O at the coincidence interface of Rh(111) with β-Si3N4(0001), one solute atom per 1.56 nm², matched at 25:3 surface cells, rotated by 30°, Si3N4 strained by 2% and 2%
functional: GGA-PBEsol
remark: not checked against measurements; an idealized interface, with no sites tried inside the Si3N4
segregation energy at the most stable site, relative to an interstitial site in bulk Rh (negative = favorable segregation): -2.51 eV

H segregated to the coincidence interface between Rh(111) and Ti(0001), lowest-energy interstice, 1 solute/1.00 nm², 16:13 surface cells, 13.9° twist, 1.6% and 1.6% strain in Ti
functional: r²SCAN
remark: not checked against measurements; an idealized interface, with no sites tried inside the Ti
solute segregation energy, referenced to an interstitial site in bulk Rh (negative values favour segregation): -1.03 eV

N solute at the Σ3 (112)[1-10] STGB in fcc Rh, 1 solute atom per 0.71 nm²
functional: GGA-PBEsol
remark: the same calculation in r2SCAN missed its lab check
segregation energy at the most stable site, relative to an interstitial site in bulk Rh (negative = favorable segregation): -0.74 eV